Computed values

Within LAK, 2H-YCuO2 (space group P6_3/mmc, hexagonal) ((10-10) plane strained biaxially by +2.4%, remaining dimensions unchanged) (remark: doubtful) is found to have a hole mass (harmonic mean over directions) of 4.045 m_e.

rhombohedral BiFeO3 (space group R3c) was studied in r²SCAN+rVV10 (remark: doubtful), where its hole mass (harmonic mean over directions) equals 1.412 m_e.

Within GLLB-SC, monoclinic In5AlP6 (space group Pm, monoclinic) (+0.75% isotropic strain within the (010) plane) is found to have a hole mass (harmonic mean over directions) of 0.235 m_e.

Within PBEsol, orthorhombic tellurium(IV) oxide (space group Ima2, orthorhombic) is found to have a hole mass (harmonic mean over directions) of 1.270 m_e.